Computed values

Sn2Pb4SiO8 (I-4m2, No. 119) was studied in r2SCAN (remark: doubtful: the cell and its end members may not have kept one structure), where its energy of mixing from Sn6SiO8 and Pb6SiO8 in the F-43m structure equals -13.49 meV/atom.